We ran DFT-r2SCAN on Zr2PbC MAX phase and found that its absorptive part ε_2 of the interband dielectric function averaged from 800 to 2500 nm is 24.

When Ti2Zn3Ga3 (Pmmm, orthorhombic) is calculated with DFT-r2SCAN, the absorptive part ε_2 of the interband dielectric function averaged from 800 to 2500 nm is 14.

We ran r²SCAN+rVV10 on Pr9Sb5O5 (P4/n) and found that its absorptive part ε_2 of the interband dielectric function averaged from 800 to 2500 nm is 2.6.

When ZrRhPtAu (Pmmm, orthorhombic) is calculated with DFT-r2SCAN, the absorptive part ε_2 of the interband dielectric function averaged from 800 to 2500 nm is 14.

We ran DFT-r2SCAN on V3Al2 (C2/c) and found that its absorptive part ε_2 of the interband dielectric function averaged from 800 to 2500 nm is 42.

We ran DFT-r2SCAN on HfNb2Zn6 (R-3m) and found that its absorptive part ε_2 of the interband dielectric function averaged from 800 to 2500 nm is 29.

We ran DFT-r2SCAN on Sc2Ru3Ga3 (Pmmm, orthorhombic) and found that its absorptive part ε_2 of the interband dielectric function averaged from 800 to 2500 nm is 39.

We ran DFT-r2SCAN on BaAl2Si2 (Cmcm) and found that its absorptive part ε_2 of the interband dielectric function averaged from 800 to 2500 nm is 6.6.